DFT results

[r2SCAN] Sc2MnRh5B2 in P4/mbm, Co substituting for Mn, 1 in 4 (remark: not the ground state): unit-cell parameter a = 9.303 angstrom, c-axis lattice parameter = 3.053 angstrom, avg. dopant–NN distance (8 neighbors) = 2.592 angstrom, ΔV/V (per-atom volumes) = -0.363 %
[r2SCAN] La₃Cu₂Sn₂(100) slab in Immm, 6.6 Å film: magnetization M = 0.28 μB/atom